biaxially strained (−3.0%) clean Si(001)-(2×1), reaction P (adatom) + Si (top layer) → P (top layer) + Si (adatom) (incorporation of an adatom), 2.22 nm² supercell
functional: r2SCAN+rVV10
mean length of the bonds between the phosphorus adatom and neighbouring substrate atoms: 2.27 Å
d_avg(P–host) for the bonds of top-layer P: 2.29 Å